Simulation summary

beta-Ga2O3 (space group No. 12), point defect Ca_Ga, octahedral Ga site, -1 charge state, free-carrier scattering neglected, defect concentration 1×10²⁰ cm⁻³, directionally averaged | HSE06 (partly with r2SCAN force constants) + T-matrix and Boltzmann transport (remark: the same calculation in r2SCAN missed its lab check on dopants that give free carriers; the defect's scattering is probably a little low) | κ_L (300 K, defect IFC perturbation only): 14.5 W/m-K
3C-SiC (space group F-43m), Mo on C's site, charge +2, Mo relaxed off the site, no free-carrier scattering, 1e20 defects/cm³ | PBEsol (partly with r2SCAN force constants) + T-matrix and Boltzmann transport (remark: the same calculation in r2SCAN missed its lab check on dopants that give free carriers; the defect's scattering is probably a little low; may not be converged in the phonon mesh; from a small supercell, whose images affect the defect strongly) | κ_lat at room temperature with boundary scattering (L = 20 nm): 25.5 W/m-K | κ_lat at room temperature with boundary scattering (L = 100 nm): 47.4 W/m-K | κ_lat at room temperature with boundary scattering (L = 1000 nm): 68.1 W/m-K
diamond (C) | HSE06 (partly with r2SCAN force constants) + Boltzmann transport (3- and 4-phonon and isotope scattering) (remark: only informally compared with measurements) | κ_lat at room temperature with boundary scattering (L = 20 nm): 79.2 W/m-K | κ_lat at room temperature with boundary scattering (L = 100 nm): 322 W/m-K | κ_lat at room temperature with boundary scattering (L = 1000 nm): 1290 W/m-K
wurtzite ZnO (space group No. 186), point defect Li_Zn, defects of charge -1, no scattering by free electrons or holes, mean over crystal directions | r2SCAN + T-matrix and Boltzmann transport (remark: this method missed its lab check on dopants that give free carriers; the defect's scattering is probably a little low) | lattice heat conductivity for 1 × 10¹⁷ defects per cubic centimetre at room temperature: 48.1 W/m-K | lattice thermal conductivity at room temperature for a defect concentration of 1 × 10¹⁸ cm⁻³: 48.0 W/m-K | lattice heat conductivity for 1 × 10¹⁹ defects per cubic centimeter at room temperature: 46.9 W/m-K | lattice thermal conductivity at room temperature for a defect concentration of 1 × 10²⁰ cm⁻³: 39.2 W/m-K | lattice thermal conductivity κ_L (300 K, 1e21 defects/cm³): 19.5 W/m-K
sapphire (Al2O3), point defect Fe_Al, charge state +2, 3 unpaired electrons, free-carrier scattering neglected, directionally averaged | HSE06 (partly with r2SCAN force constants) + T-matrix and Boltzmann transport (remark: the same calculation in r2SCAN missed its lab check on dopants that give free carriers; the defect's scattering is probably a little low; leaves out scattering by the defect's spin or reorientation) | lattice heat conductivity for 1 × 10¹⁷ defects per cubic centimetre at room temperature: 37.3 W/m-K | lattice thermal conductivity at room temperature for a defect concentration of 1 × 10¹⁸ cm⁻³: 37.3 W/m-K | lattice heat conductivity for 1 × 10¹⁹ defects per cubic centimeter at room temperature: 36.6 W/m-K | lattice thermal conductivity at room temperature for a defect concentration of 1 × 10²⁰ cm⁻³: 31.9 W/m-K | lattice thermal conductivity κ_L (300 K, 1e21 defects/cm³): 19.5 W/m-K
wurtzite GaN, point defect O_i, 1 × 10²⁰ neutral defects per cubic centimeter | PBEsol (partly with r2SCAN force constants) + T-matrix and Boltzmann transport (remark: the same calculation in r2SCAN missed its lab check; rough, as an atom is too loosely held to be harmonic) | κ_lat perpendicular to c at room temperature: 98.1 W/m-K | lattice thermal conductivity along the c axis at room temperature: 85.4 W/m-K
zinc-blende InP (space group No. 216), point defect O_P, defect charge +1, carrier-phonon scattering not included | PBEsol (partly with r2SCAN force constants) + T-matrix and Boltzmann transport (remark: the same calculation in r2SCAN missed its lab check on dopants that give free carriers; the defect's scattering is probably a little low; the change in the bonds probably reaches beyond the atoms calculated) | lattice heat conductivity for 1 × 10¹⁷ defects per cubic centimetre at room temperature: 51.1 W/m-K | lattice thermal conductivity at room temperature for a defect concentration of 1 × 10¹⁸ cm⁻³: 50.7 W/m-K | lattice heat conductivity for 1 × 10¹⁹ defects per cubic centimeter at room temperature: 47.5 W/m-K | lattice thermal conductivity at room temperature for a defect concentration of 1 × 10²⁰ cm⁻³: 33.6 W/m-K | lattice thermal conductivity κ_L (300 K, 1e21 defects/cm³): 17.1 W/m-K
beta-Si3N4, vacancy on N's site, orientation-averaged, defect conc. 1E20/cm3, N site (Wyckoff 6h), net charge +1, excl. carrier scattering of phonons | HSE06 (partly with r2SCAN force constants) + T-matrix and Boltzmann transport (remark: the same calculation in r2SCAN missed its lab check on dopants that give free carriers; the defect's scattering is probably a little low; this method makes the pure crystal's conductivity far too high; a lower structure may have been missed; this charge state may not be the stable one) | κ_lat at room temperature with boundary scattering (L = 20 nm): 18.7 W/m-K | κ_lat at room temperature with boundary scattering (L = 100 nm): 35.6 W/m-K | κ_lat at room temperature with boundary scattering (L = 1000 nm): 56.6 W/m-K